Relaxed structures from a DFT study of these cases:
- an As dangling bond (backed by two Ga and one In) with Se in place of the As near the interface of Al2O3 on In0.5Ga0.5As(110)
- an As dangling bond (backed by two Ga and one In) near the interface of Al2O3 on In0.5Ga0.5As(110)

They can include metastable forms and reference structures, such as a clean host or a free molecule. Learned potentials proposed many of the starting structures, and made any amorphous part.

A periodic cell (Al60As53Ga30H3In24O90Se, charge +2), relaxed in r2SCAN:
261
Lattice="11.849 0 0 0 12.4576 0 0.4713 -0.3127 30.4117" pbc="T T T"
As 1.613 4.114 0.159
As 1.61 8.217 0.204
As 7.34 8.278 0.169
As 1.596 12.408 0.331
As 7.807 4.165 0.431
Ga 3.066 6.158 0.496
Ga 9.066 1.921 0.63
Ga 8.886 6.476 0.647
Ga 8.918 10.053 0.707
Ga 2.703 10.282 0.849
As 7.714 12.3 0.799
Ga 2.711 2.07 0.87
H 8.517 12.315 2.083
In 0.187 4.118 2.366
In 0.25 8.209 2.44
In 6.098 4.148 2.481
In 6.041 8.194 2.452
In 0.138 12.34 2.511
As 10.455 2.019 2.649
As 4.425 2.106 2.624
As 4.406 6.152 2.592
As 10.406 6.198 2.569
As 4.383 10.241 2.639
As 10.409 10.231 2.651
In 5.821 12.385 2.681
As 1.659 4.088 4.588
As 7.625 4.073 4.628
Ga 9.003 6.147 4.636
As 1.711 8.191 4.633
As 7.594 8.208 4.594
As 1.697 12.369 4.647
Ga 3.037 2.019 4.695
Ga 8.97 1.979 4.663
Ga 3.097 6.116 4.667
Ga 3.044 10.272 4.719
Ga 8.961 10.273 4.662
As 7.567 12.366 4.675
In 6.036 4.042 6.726
In 11.925 4.044 6.678
As 4.421 6.113 6.749
As 10.325 6.127 6.733
In 6.025 8.182 6.697
In 11.93 8.194 6.677
As 10.329 10.284 6.723
In 11.94 12.352 6.713
As 4.405 1.987 6.768
As 10.323 1.968 6.752
As 4.426 10.274 6.769
In 6.008 12.362 6.778
Ga 3.02 1.955 8.83
As 1.644 4.025 8.792
As 7.603 4.021 8.842
Ga 3.031 6.085 8.791
Ga 8.976 6.091 8.819
As 1.664 8.174 8.771
As 7.61 8.178 8.793
Ga 3.038 10.239 8.816
Ga 8.975 10.253 8.79
As 1.669 12.33 8.81
Ga 8.976 1.941 8.85
As 7.605 12.334 8.851
As 4.411 6.074 10.84
As 4.377 1.941 10.912
In 6.005 3.984 10.933
In 11.928 3.991 10.908
As 10.324 6.076 10.907
In 6.009 8.142 10.87
In 11.933 8.153 10.859
As 4.416 10.23 10.871
As 10.323 10.242 10.854
In 5.977 12.33 10.915
In 11.944 12.31 10.909
As 10.318 1.923 10.952
Ga 3.087 6.034 12.907
As 1.705 8.122 12.913
Ga 8.864 10.231 12.853
Ga 3.087 1.914 13.036
Ga 8.925 1.892 13.04
As 1.705 3.976 12.975
Ga 8.916 6.021 12.957
As 7.568 8.114 12.969
Ga 3.102 10.188 12.961
As 1.736 12.275 12.97
As 7.517 12.31 13.027
As 7.543 3.97 13.072
In 11.781 8.098 14.848
As 10.252 10.197 14.827
As 4.367 6.042 15.01
As 10.291 5.964 14.998
As 4.454 10.187 15.044
In 11.878 12.215 14.951
As 10.423 1.893 15.054
In 11.996 3.977 15.089
In 6.003 8.082 15.086
As 4.444 1.935 15.173
In 6.074 -0.157 15.288
In 6.049 3.989 15.265
Ga 2.558 6.322 16.676
Ga 2.734 9.931 16.792
Ga 8.96 10.107 16.915
Ga 2.82 1.962 17.041
As 1.682 12.222 16.973
Ga 8.995 5.898 17.101
As 1.062 8.179 17.099
As 7.872 -0.138 17.228
As 7.58 7.969 17.203
As 1.488 4.153 17.328
Ga 9.679 1.732 17.437
Se 7.744 3.81 17.371
H 3.499 9.523 18.195
O 3.544 6.686 18.258
O 10.38 10.024 18.265
O 10.806 2.885 18.493
O 9.985 5.575 18.85
O 3.418 1.492 18.895
O 10.496 0.547 18.964
O 4.968 4.144 19.059
Al 11.379 4.505 19.145
Al 11.03 11.392 19.176
Al 2.143 0.174 19.322
Al 3.83 5.399 19.406
Al 3.884 8.023 19.384
Al 7.085 8.509 19.633
O 5.283 9.136 19.554
Al 9.791 9.162 19.727
O 8.099 9.946 19.653
O 0.821 11.236 19.766
O 8.815 7.728 19.863
Al 11.197 1.88 19.988
Al 4.045 2.772 19.964
O 6.319 11.675 19.994
Al 6.289 4.09 20.248
O 2.799 4.175 20.21
O 3.262 11.307 20.191
O 1.13 1.413 20.263
O 5.953 2.368 20.344
Al 9.016 6.093 20.255
O 2.306 8.409 20.292
Al 4.94 10.688 20.344
O 0.692 5.737 20.371
O 4.579 6.673 20.407
O 7.366 5.47 20.487
Al 1.938 10.142 20.531
O 11.325 8.609 20.649
Al 6.35 0.761 20.745
O 10.114 10.818 20.736
O 10.975 3.651 20.763
Al 8.147 11.261 20.758
Al 0.816 7.443 20.861
O 8.088 0.599 21.072
O 6.76 8.007 21.39
Al 1.673 4.672 21.478
Al 5.941 6.396 21.537
O 3.578 2.199 21.642
O 10.689 1.216 21.663
Al 1.891 1.845 21.793
O 5.429 4.579 21.793
O 9.848 5.987 21.863
Al 11.226 10.012 21.961
O 5.279 0.461 22.054
O 1.235 10.016 22.146
O 5.031 10.249 22.094
Al 9.036 1.462 22.23
Al 10.225 4.259 22.254
O 7.791 10.552 22.379
O 1.169 3.258 22.513
Al 6.501 9.303 22.547
O 8.771 3.193 22.606
O 2.647 5.504 22.681
O 0.595 7.119 22.677
O 1.446 0.551 22.944
Al 11.499 0.47 23.049
Al 4.848 2.023 22.975
Al 10.658 7.207 22.994
O 5.213 6.648 23.119
O 10.451 8.936 23.154
Al 4.787 11.661 23.233
Al 4.353 5.078 23.273
O 11.067 11.292 23.288
O 8.964 0.487 23.704
O 11.161 4.447 23.719
Al 1.994 9.71 23.714
O 2.919 8.23 23.811
O 6.474 2.012 23.875
Al 1.992 6.67 23.898
O 4.304 3.473 24.006
Al 7.981 11.439 23.951
O 4.113 0.784 24.13
Al 7.616 3.35 24.107
O 3.238 10.942 24.125
O 6.168 8.778 24.17
O 6.28 11.735 24.185
O 11.205 1.616 24.349
Al 0.492 3.053 24.296
Al 4.558 7.69 24.375
Al 2.374 0.62 24.474
O 6.936 4.803 24.64
O 10.155 6.774 24.619
Al 10.738 10.083 24.587
O 2.09 2.295 24.944
O 3.628 6.073 24.883
O 0.717 9.725 24.902
O 8.885 10.315 24.945
Al 9.534 1.33 25.224
Al 6.024 0.714 25.271
O 8.844 2.969 25.343
Al 11.259 5.394 25.262
O 0.935 6.45 25.379
Al 3.722 2.862 25.555
O 12.108 3.892 25.857
Al 6.576 8.559 25.89
O 2.082 -0.145 26.026
O 7.742 0.513 25.953
Al 3.349 11.074 25.961
O 7.548 7.063 26.063
O 4.841 8.224 26.102
Al 9.297 7.087 26.153
O 5.022 1.852 26.326
Al 6.87 5.365 26.274
O 4.951 11.53 26.306
O 10.793 10.366 26.363
Al 3.806 5.67 26.619
O 3.013 4.047 26.722
O 10.225 5.705 26.76
O 2.541 9.762 26.813
Al 0.674 9.993 26.76
Al 9.003 10.149 26.778
O 10.117 1.468 26.875
O 7.155 9.873 26.914
Al 9.006 3.103 27.148
O 5.394 5.49 27.071
Al 1.207 6.869 27.131
Al 1.345 3.722 27.245
O 9.47 8.422 27.289
O 2.924 7.016 27.423
O 7.752 4.362 27.473
Al 3.764 8.615 27.491
O 12.173 8.325 27.586
Al 7.935 0.388 27.721
Al 5.775 10.784 27.688
Al 1.775 0.376 27.786
O 0.963 2.027 27.811
O 0.769 5.323 27.949
O 0.516 11.516 27.952
O 9.096 11.517 27.976
Al 4.964 1.26 28.08
Al 11.105 1.908 28.245
O 6.297 -0.07 28.296
O 3.395 0.601 28.276
O 8.057 2.041 28.261
O 10.419 3.557 28.32
Al 10.881 5.257 28.348
O 4.757 9.624 28.471
Al 10.686 8.296 28.621
Al 6.957 3.369 28.829
Al 10.743 11.527 28.784
O 5.434 2.627 29.012
O 10.52 6.646 29.361
O 10.705 0.759 29.511
O 10.592 9.855 29.499
H 4.609 5.867 29.766

A periodic cell (Al60As53Ga30H3In24O90Se, charge +1, net moment 1 μB), relaxed in HSE06:
261
Lattice="11.849 0 0 0 12.4576 0 0.4713 -0.3127 30.4117" pbc="T T T"
As 1.619 4.105 0.179
As 1.606 8.204 0.217
As 7.353 8.263 0.192
As 1.607 12.404 0.337
As 7.812 4.145 0.445
Ga 3.072 6.161 0.513
Ga 9.072 1.915 0.653
Ga 8.897 6.463 0.675
Ga 8.939 10.038 0.724
As 7.74 12.284 0.834
Ga 2.716 2.065 0.907
Ga 2.701 10.27 0.878
H 8.554 12.295 2.114
In 0.198 4.098 2.388
In 6.102 4.129 2.509
In 0.257 8.188 2.464
In 6.048 8.176 2.476
In 0.146 12.328 2.52
As 4.441 2.081 2.647
As 4.427 6.128 2.603
As 10.423 6.172 2.586
As 10.469 2.001 2.661
As 4.396 10.218 2.652
As 10.433 10.211 2.66
In 5.827 12.363 2.699
As 7.633 4.047 4.646
As 1.667 4.062 4.607
As 1.719 8.163 4.646
As 7.601 8.184 4.61
Ga 3.041 1.998 4.716
Ga 8.975 1.96 4.678
Ga 3.107 6.096 4.68
Ga 9.006 6.13 4.654
Ga 3.048 10.253 4.733
Ga 8.967 10.256 4.669
As 1.702 12.343 4.654
As 7.573 12.342 4.685
In 6.039 4.015 6.741
In 11.927 4.018 6.691
As 10.337 6.093 6.746
In 6.023 8.159 6.709
In 11.93 8.167 6.683
As 10.342 10.252 6.726
In 11.94 12.329 6.718
As 10.335 1.936 6.765
As 4.417 1.954 6.784
As 4.435 6.079 6.761
As 4.436 10.243 6.779
In 6.012 12.334 6.787
Ga 3.017 1.938 8.836
As 1.64 4 8.809
Ga 3.026 6.068 8.792
Ga 8.972 6.075 8.824
As 1.662 8.15 8.777
As 7.611 8.152 8.803
Ga 3.032 10.225 8.817
Ga 8.975 10.233 8.787
As 1.665 12.307 8.82
Ga 8.977 1.921 8.856
As 7.61 3.991 8.854
As 7.606 12.308 8.864
As 4.42 6.04 10.838
As 4.381 1.909 10.923
In 5.997 3.96 10.926
In 11.92 3.971 10.914
As 10.325 6.049 10.917
In 6 8.12 10.867
In 11.923 8.132 10.853
As 4.416 10.2 10.876
As 10.325 10.219 10.859
In 5.971 12.303 10.91
In 11.936 12.293 10.908
As 10.315 1.898 10.975
Ga 8.857 10.227 12.844
Ga 3.089 6.024 12.895
As 1.7 8.091 12.908
Ga 3.078 10.172 12.946
Ga 3.067 1.905 13.027
Ga 8.903 1.885 13.042
As 1.694 3.966 12.988
Ga 8.909 6.015 12.958
As 7.562 8.103 12.973
As 1.72 12.258 12.981
As 7.497 12.294 13.044
As 7.534 3.959 13.075
In 11.79 8.071 14.834
As 10.27 10.164 14.812
As 10.285 5.942 15.009
As 4.373 6.025 15.014
As 4.423 10.145 15.047
In 11.864 12.212 14.95
As 10.402 1.884 15.08
In 11.994 3.965 15.092
In 6.002 8.066 15.081
As 4.419 1.933 15.185
In 5.986 12.272 15.235
In 6.04 3.971 15.252
Ga 2.563 6.334 16.672
Ga 2.705 9.927 16.794
Ga 8.99 10.057 16.884
As 1.664 12.227 16.987
As 7.903 -0.155 17.098
Ga 2.802 1.976 17.055
Ga 8.994 5.889 17.112
As 1.042 8.166 17.105
As 7.574 7.959 17.216
As 1.479 4.167 17.337
Ga 9.68 1.806 17.446
Se 7.735 3.791 17.4
H 3.471 9.524 18.221
O 3.544 6.701 18.26
O 10.375 10.047 18.273
O 10.814 2.912 18.518
O 3.406 1.511 18.911
O 9.976 5.587 18.87
O 10.473 0.576 18.972
O 4.956 4.159 19.064
Al 11.382 4.532 19.163
Al 11.024 11.422 19.17
Al 2.134 0.191 19.328
Al 3.823 5.419 19.409
Al 3.876 8.046 19.374
Al 7.08 8.532 19.633
O 5.279 9.159 19.554
Al 9.786 9.191 19.732
O 8.088 9.974 19.65
O 0.805 11.255 19.786
O 8.814 7.758 19.883
Al 11.196 1.901 19.997
Al 4.036 2.793 19.972
O 6.311 11.709 19.978
Al 6.281 4.112 20.242
O 2.794 4.198 20.218
O 3.254 11.319 20.19
O 1.123 1.427 20.276
Al 9.008 6.119 20.265
O 2.297 8.422 20.293
Al 4.936 10.712 20.338
O 5.948 2.389 20.353
O 0.687 5.758 20.378
O 4.571 6.697 20.403
O 7.358 5.492 20.493
Al 1.93 10.154 20.524
O 11.324 8.63 20.652
O 10.106 10.833 20.739
Al 6.343 0.782 20.752
O 10.979 3.671 20.779
Al 8.145 11.276 20.768
Al 0.812 7.464 20.862
O 8.078 0.612 21.082
O 6.749 8.028 21.388
Al 1.664 4.692 21.481
Al 5.929 6.416 21.529
O 3.573 2.22 21.649
O 10.682 1.236 21.666
Al 1.887 1.866 21.8
O 5.417 4.604 21.782
O 9.842 6.003 21.873
Al 11.233 10.027 21.957
O 5.267 0.479 22.052
O 1.241 10.026 22.145
O 5.032 10.276 22.089
Al 9.033 1.478 22.233
Al 10.222 4.277 22.262
O 7.786 10.568 22.383
O 1.168 3.278 22.517
Al 6.494 9.323 22.545
O 8.771 3.205 22.612
O 2.64 5.519 22.682
O 0.596 7.132 22.675
Al 11.495 0.488 23.049
O 1.44 0.574 22.95
Al 4.842 2.036 22.977
Al 10.664 7.222 22.998
O 5.208 6.657 23.115
O 10.462 8.952 23.155
Al 4.782 11.679 23.231
Al 4.345 5.093 23.262
O 11.075 11.308 23.279
O 8.97 0.501 23.702
O 11.16 4.46 23.723
Al 1.997 9.727 23.713
O 2.918 8.245 23.811
O 6.47 2.024 23.871
Al 1.993 6.686 23.898
O 4.306 3.49 24.002
Al 7.98 11.459 23.957
O 4.107 0.798 24.125
Al 7.614 3.354 24.112
O 3.238 10.96 24.123
O 6.165 8.784 24.162
O 6.279 11.753 24.173
O 11.202 1.633 24.346
Al 0.492 3.066 24.294
Al 4.555 7.698 24.369
Al 2.37 0.636 24.476
O 6.948 4.809 24.644
O 10.162 6.788 24.619
Al 10.746 10.1 24.58
O 2.092 2.311 24.938
O 3.623 6.086 24.873
O 0.722 9.748 24.898
O 8.896 10.337 24.937
Al 9.532 1.345 25.221
Al 6.018 0.721 25.269
O 8.839 2.975 25.346
Al 11.268 5.407 25.262
O 0.938 6.464 25.377
Al 3.722 2.875 25.548
O 7.743 0.518 25.937
O 12.118 3.905 25.851
Al 6.577 8.555 25.881
O 2.078 -0.13 26.024
Al 3.348 11.098 25.962
O 7.554 7.065 26.057
O 4.844 8.223 26.089
Al 9.302 7.091 26.151
O 5.016 1.86 26.314
Al 6.874 5.366 26.276
O 4.957 11.546 26.285
O 10.798 10.367 26.353
Al 3.804 5.683 26.609
O 3.014 4.059 26.714
O 10.227 5.708 26.75
O 2.545 9.777 26.801
Al 0.675 10.003 26.756
Al 9.012 10.152 26.767
O 10.115 1.475 26.867
O 7.162 9.876 26.889
O 5.391 5.501 27.05
Al 9.006 3.108 27.149
Al 1.208 6.878 27.132
Al 1.348 3.727 27.244
O 9.474 8.427 27.278
O 2.925 7.03 27.41
O 7.748 4.36 27.476
Al 3.767 8.627 27.474
O 12.175 8.335 27.576
Al 7.944 0.393 27.705
Al 5.785 10.792 27.66
Al 1.775 0.377 27.8
O 0.962 2.031 27.806
O 0.771 5.329 27.94
O 0.515 11.517 27.944
O 9.1 11.52 27.959
Al 4.967 1.259 28.066
Al 11.104 1.911 28.24
O 6.305 -0.067 28.272
O 3.404 0.589 28.254
O 8.065 2.039 28.254
O 10.423 3.563 28.305
Al 10.884 5.264 28.339
O 4.771 9.633 28.435
Al 10.688 8.3 28.616
Al 6.968 3.36 28.84
Al 10.742 11.528 28.781
O 5.447 2.62 28.991
O 10.524 6.651 29.343
O 10.704 0.758 29.495
O 10.589 9.858 29.486
H 4.614 5.853 29.772

A periodic cell (Al60As53Ga30H3In24O90Se), relaxed in HSE06:
261
Lattice="11.849 0 0 0 12.4576 0 0.4713 -0.3127 30.4117" pbc="T T T"
As 1.635 4.121 0.179
As 1.619 8.22 0.215
As 7.366 8.265 0.192
As 1.627 12.424 0.336
As 7.819 4.144 0.441
Ga 3.087 6.178 0.512
Ga 9.084 1.913 0.649
Ga 8.908 6.46 0.668
Ga 8.953 10.036 0.723
As 7.751 12.285 0.834
Ga 2.741 2.087 0.904
Ga 2.722 10.285 0.867
H 8.567 12.295 2.114
In 0.216 4.114 2.389
In 6.117 4.148 2.512
In 0.271 8.204 2.464
In 6.064 8.194 2.479
In 0.164 12.345 2.52
As 4.458 2.099 2.648
As 4.441 6.147 2.601
As 10.436 6.186 2.579
As 4.409 10.237 2.647
As 10.483 2.016 2.653
As 10.448 10.227 2.657
In 5.843 12.38 2.707
As 1.681 4.087 4.606
As 7.648 4.072 4.644
As 1.732 8.187 4.646
As 7.617 8.21 4.61
Ga 3.058 2.023 4.72
Ga 8.992 1.984 4.675
Ga 3.122 6.122 4.681
Ga 9.023 6.155 4.653
Ga 3.064 10.277 4.734
Ga 8.985 10.281 4.672
As 1.716 12.367 4.654
As 7.589 12.367 4.689
In 6.055 4.047 6.746
In 11.944 4.05 6.696
As 10.353 6.125 6.742
In 6.041 8.191 6.716
In 11.946 8.2 6.691
As 10.357 10.285 6.728
In 0.107 12.36 6.724
As 4.433 1.985 6.784
As 10.351 1.968 6.756
As 4.451 6.112 6.757
As 4.451 10.275 6.777
In 6.031 12.365 6.799
Ga 3.035 1.974 8.844
As 1.659 4.039 8.808
Ga 3.044 6.108 8.795
Ga 8.991 6.113 8.829
As 1.678 8.189 8.781
As 7.629 8.191 8.804
Ga 3.051 10.264 8.826
Ga 8.992 10.275 8.798
As 1.681 12.344 8.821
Ga 8.995 1.96 8.853
As 7.624 4.031 8.852
As 7.62 12.348 8.871
As 4.438 6.09 10.835
In 5.993 -0.109 10.936
As 4.398 1.953 10.924
In 6.013 4.005 10.934
In 11.939 4.012 10.92
As 10.346 6.095 10.915
In 6.021 8.168 10.877
In 11.941 8.184 10.867
As 4.435 10.247 10.879
As 10.337 10.264 10.866
In 11.952 12.337 10.917
As 10.331 1.945 10.956
Ga 3.09 6.087 12.889
As 1.711 8.162 12.922
Ga 8.869 10.284 12.864
Ga 3.094 1.943 13.044
Ga 8.934 1.925 13.039
As 1.725 4.017 12.98
Ga 8.915 6.057 12.956
As 7.574 8.149 12.979
Ga 3.116 10.236 12.971
As 1.736 12.304 12.984
As 7.512 -0.11 13.059
As 7.544 3.999 13.07
In 11.773 8.146 14.839
As 10.248 10.227 14.85
In 11.856 12.264 14.941
As 10.427 1.954 15.045
As 10.299 5.998 14.996
As 4.357 6.081 15.004
In 12 4.009 15.065
In 5.991 8.125 15.087
As 4.493 10.256 15.053
As 4.459 1.948 15.182
In 6.02 4.034 15.242
In 6.166 -0.096 15.368
Ga 2.539 6.342 16.668
Ga 2.757 9.943 16.771
Ga 8.935 10.241 16.928
Ga 2.821 1.96 17.036
As 1.681 12.226 16.967
Ga 8.953 5.949 17.069
As 1.064 8.207 17.091
As 7.577 8.04 17.197
Se 7.681 3.893 17.338
As 1.465 4.154 17.331
Ga 9.614 1.676 17.377
As 7.79 -0.058 17.458
H 3.489 9.514 18.214
O 3.525 6.678 18.261
O 10.363 10.014 18.283
O 10.713 2.844 18.483
O 9.958 5.56 18.839
O 3.405 1.484 18.907
O 10.529 0.508 18.971
O 4.935 4.13 19.058
Al 11.319 4.449 19.08
Al 11.028 11.362 19.194
Al 2.127 0.164 19.312
Al 3.799 5.387 19.399
Al 3.865 8.013 19.378
Al 7.07 8.492 19.63
O 5.263 9.116 19.583
Al 9.768 9.151 19.731
O 8.084 9.919 19.687
O 0.82 11.214 19.772
O 8.802 7.71 19.87
Al 11.181 1.851 19.958
Al 4.027 2.764 19.967
O 6.3 11.625 20.082
Al 6.269 4.086 20.223
O 2.783 4.162 20.217
Al 9.006 6.075 20.245
O 3.253 11.296 20.214
O 1.119 1.4 20.263
O 5.938 2.364 20.347
O 2.298 8.401 20.304
O 0.701 5.753 20.393
O 4.559 6.655 20.401
Al 4.913 10.655 20.381
O 7.352 5.456 20.497
Al 1.932 10.13 20.532
Al 6.338 0.753 20.732
O 10.986 3.642 20.738
O 11.306 8.591 20.67
O 10.104 10.797 20.752
Al 8.107 11.253 20.756
Al 0.811 7.442 20.871
O 8.069 0.59 21.089
O 6.743 7.992 21.396
Al 1.65 4.67 21.468
Al 5.923 6.382 21.525
O 3.566 2.194 21.647
O 10.681 1.219 21.662
Al 1.879 1.84 21.783
O 5.409 4.57 21.781
O 9.846 5.972 21.858
Al 11.217 9.996 21.963
O 5.279 0.472 22.064
O 1.228 10.002 22.149
O 5.012 10.237 22.136
Al 9.033 1.455 22.224
Al 10.242 4.248 22.231
O 7.78 10.538 22.392
O 1.16 3.25 22.509
O 8.784 3.185 22.603
Al 6.493 9.289 22.55
O 2.625 5.491 22.685
O 0.592 7.125 22.692
O 1.438 0.551 22.942
Al 11.493 0.465 23.038
Al 4.843 2.026 22.964
Al 10.656 7.199 22.986
O 5.196 6.629 23.112
Al 4.328 5.068 23.247
O 10.453 8.928 23.174
Al 4.791 11.672 23.243
O 11.071 11.286 23.287
O 8.965 0.484 23.702
O 11.163 4.434 23.707
Al 1.99 9.711 23.713
O 2.916 8.231 23.82
O 6.478 2.027 23.872
Al 1.986 6.668 23.895
Al 7.983 11.434 23.944
O 4.305 3.472 24.001
O 4.113 0.793 24.132
Al 7.638 3.35 24.098
O 3.213 10.967 24.125
O 6.17 8.749 24.171
O 6.287 11.751 24.192
O 11.203 1.606 24.342
Al 0.494 3.038 24.28
Al 4.553 7.672 24.37
Al 2.374 0.598 24.466
O 6.973 4.8 24.641
O 10.152 6.754 24.609
Al 10.745 10.083 24.587
O 2.089 2.277 24.934
O 3.614 6.067 24.872
O 0.721 9.731 24.906
O 8.896 10.329 24.947
Al 6.052 0.749 25.246
Al 9.539 1.328 25.215
Al 11.263 5.38 25.247
O 8.852 2.962 25.342
O 0.932 6.44 25.376
Al 3.719 2.838 25.537
O 12.116 3.88 25.839
O 7.751 0.527 25.946
Al 6.573 8.528 25.89
O 2.074 -0.148 26.029
Al 3.334 11.072 25.967
O 7.552 7.04 26.071
Al 9.301 7.065 26.143
O 4.841 8.194 26.096
O 5.027 1.84 26.313
Al 6.876 5.34 26.275
O 4.94 11.486 26.297
O 10.797 10.346 26.365
Al 3.802 5.655 26.601
O 3.014 4.028 26.704
O 10.229 5.684 26.745
O 2.54 9.748 26.811
Al 0.675 9.979 26.761
Al 9.007 10.13 26.77
O 10.122 1.457 26.863
O 7.161 9.846 26.9
O 5.389 5.467 27.043
Al 9.008 3.081 27.146
Al 1.206 6.852 27.126
Al 1.347 3.704 27.227
O 9.475 8.402 27.271
O 2.923 6.999 27.412
O 7.747 4.33 27.475
Al 3.764 8.598 27.48
O 12.175 8.308 27.576
Al 7.94 0.371 27.709
Al 5.777 10.757 27.666
Al 1.778 0.361 27.801
O 0.966 2.015 27.809
O 0.772 5.301 27.933
O 0.521 11.496 27.949
O 9.096 11.5 27.959
Al 4.973 1.233 28.06
Al 11.107 1.891 28.237
O 6.303 -0.097 28.27
O 3.406 0.576 28.251
O 8.076 2.014 28.265
O 10.424 3.542 28.305
Al 10.885 5.241 28.332
O 4.772 9.593 28.452
Al 10.686 8.279 28.609
Al 6.975 3.334 28.842
Al 10.742 11.509 28.771
O 5.455 2.589 28.995
O 10.527 6.629 29.338
O 10.711 0.737 29.49
O 10.592 9.839 29.478
H 4.63 5.87 29.77
